Calculated properties

We ran HSE06 on an O vacancy near the interface of SiO2 on polar 4H-SiC surfaces (in a-SiO2 5.0 Å from interface 1, the Si-face 4H-SiC(0001)/a-SiO2 interface) (remark: one site in one model; a metastable level; this method missed its lab check) and found that its Et − Ev (+2/+1), 4H-SiC is 0.58 eV.